r2SCAN+rVV10 gives NaPrSe2 in R-3m (remark: 4f moments left out) a magnetic moment of 0.0 μB per atom.
r²SCAN predicts that KAgCu(CN)₃ in Cm has a magnetic moment of 0.0 μB per atom.
HSE gives CsRbTe₂ in P-62m a calculated direct band gap of 1.73 eV.
GGA-PBE gives LuRu₂Si₂ in I4/mmm a mass per unit volume of 8.79 g/cc, a formation energy ΔEcp relative to the most competing phases of -103 meV atom⁻¹, a cohesive energy of 6.21 eV/atom and a density of states at the Fermi energy of 0.49 per eV per atom.
DD-r2SCANH with spin-orbit coupling predicts that Sr2HfGeO6 in P4/mbm has a calculated bandgap energy of 5.2 eV.
r2SCAN+rVV10 predicts that W₂Mo₂O₁₁Cl₂ in C2 has a calculated bandgap energy of 2.0 eV.
r²SCAN gives Sb2SeS2 in P21 an enthalpy of formation of -0.3 eV/atom.
r²SCAN predicts that U₄O₇ in P-43m has a calculated bandgap energy of 0.0 eV.
HSE predicts that ZnSO₄ in I-42m has a calculated direct band gap of 6.98 eV.
r2SCAN+rVV10 predicts that β-Li₃VO₄ has a K0 of 72 GPa.
r²SCAN predicts that La₂Au₃Zn₃Sb₂ in P-4m2 has an enthalpy of formation of -0.6 eV/atom.
PBEsol+DMFT at 600 K, paramagnetic predicts that Y₂V₂O₃Se₂ in I4/mmm (double counting: following, kelvin: 600) has a paramagnetic bandgap Eg calculated with DMFT of 0.8 eV, a largest PM-state long-lived site magnetic moment along one axis calculated with DMFT of 2.7 Bohr magnetons and a largest instantaneous local magnetic moment along one axis from DMFT of 2.90 Bohr magnetons.